Simulation summary

## MgW2CoP4 (P-3m1)
r2SCAN+rVV10 results
volume: 14.5 Å^3/atom

## FeZrF7 (P21)
r2SCAN+U+rVV10 results
volume: 12.7 Å^3/atom

## GaGeSb (P-3m1)
r2SCAN+rVV10 results
volume: 26.6 Å^3/atom

## Sc2MoO5 (C2/c)
r2SCAN results
volume: 11.4 Å^3/atom